Computed values

| Formula | Case | Functional | Remark | EB(W 4f7/2) (EF = 0, calibrated to one experimental line) [eV] | W 4f7/2 core-level shift with respect to the substrate line [eV] |
|---|---|---|---|---|---|
| clean W(110) surface | surface W atom (bonded to H and 10 W; level with the adsorbate-free surface's top heavy atom) beside intact adsorbed Ta(NMe2)5, θ = 0.88 nm⁻² | RPBE ΔSCF on r2SCAN+rVV10 geometries | its lab check passed, but had no case like this; partly dissociated, with a bond stretched by over 18%; at best metastable, as a reacted form is lower | 31.13 | -0.26 |